Simulation summary

Crystal & Symmetry & System & Theory & Remark & Result \\
\hline
rhombohedral magnesium cadmium palladium silicide (MgCd₃Pd₆Si₂) & R3m & - & PET-MAD-S 1.6 (machine-learned potential) & - & K0 125 GPa \\
hexagonal Mg-Pd-In compound MgPd₂In₃ & P6/mmm & - & PBEsol & without LO-TO splitting & highest phonon wavenumber at q = 0 (without LO–TO splitting) 244 cm^-1 \\
tetragonal Ca-Cu-Ag compound Ca₈Cu₃Ag & P422 & - & r2SCAN & - & crystal density 2.930 g/cm³; mean distance to the closest neighbouring atom 3.131 Å; a 7.342 Å; cell parameter along the c axis 6.509 Å; average distance from the Cu site to its 10 nearest neighbors 3.165 Å \\
tetragonal titanium molybdenum germanide (Ti₃MoGe₂) & P4/mmm & - & r2SCAN & - & intrinsic resistivity at 300 K 61.5 μΩ cm \\
ScZrRuFe & F-43m & -2.25% biaxial strain in the (001) plane & HSE06 & - & computed energy band gap 0.00 eV \\
monoclinic Ca-Ni-Zn-Al compound CaNi₃ZnAl & P2/m & -1% strain applied along the [100] axis & HSE06 & - & computed energy band gap 0.00 eV \\
tetragonal magnesium cadmium zinc sulfide (Mg₂CdZnS₄) & I4̄2m & - & PBEsol+D3(BJ)+U & - & V/N 21.4 Å³/atom \\
cubic copper phosphide (Cu₂P) & Fm3̄m & - & r²SCAN+rVV10 & - & V/N 13.3 Å³/atom \\